Simulation summary

Crystal, Space group, Functional, Magnetic moment [μB/atom]
Li2IrN, P6/mmm, r²SCAN, 0.00